compound	case	functional	remark	local s spin magnetization inside the PAW sphere [electrons]	α minus β p-electron population in the atom's PAW sphere [electrons]	d-orbital spin population in the atom's PAW sphere [electrons]
amorphous InGaZnO4 of low density (4.75 g/cm³)	In atom (neighbours O at 2.09, 2.11, 2.14, 2.14 and 2.29 Å; nearest metal Ga at 3.08 Å; 3.05 Å from the defect) at an O vacancy with two H 3.0 Å away (charge +1; as H2; the missing O was bonded to 1 Ga and 2 Zn; the metals nearest to the vacant site are Ga at 1.8 Å, Zn at 2.6 Å, Zn at 2.8 Å, In at 3.1 Å and Ga at 3.7 Å)	r2SCAN meta-GGA	a learned potential made the glass; the structure isn't a minimum in HSE06; this form is never the stable one in HSE06	-0.001	-0.002	0.001